First-principles data

Formula & System & Theory & Remark & Lower limit of log10 of the uptake rate on Ru(0001) over that on SiOCH (150 °C) & Upper limit of log10 of the uptake rate on Ru(0001) over that on SiOCH (150 °C) \\
\hline
clean Ru(0001) vs. SiOCH modelled as methylated a-SiO$_2$ with 2.8 Si-CH$_3$/nm² and 1.4 OH/nm² & initial uptake of bis(ethylcyclopentadienyl)ruthenium after the inhibitor (dimethylamino)trimethylsilane (100 Pa; a layer with a one-molecule gap in each cell wherever it stays, which leaves SiOCH with none), p$_{precursor}$ = 10 Pa & transition-state theory on rev-vdW-DF2//r2SCAN+rVV10 (no better than guessing on published processes) & this method missed its lab check on sticking probabilities; first steps on ideal surfaces, not a film's selectivity; one patch of a glass that a learned potential made; the limits are for a further step that takes 1 s or no time; the slab may have a lower form; this approach missed its lab check on selectivity; uptake on Ru(0001) may be too high; uptake on SiOCH may be too high & 19.1 & 22.0 \\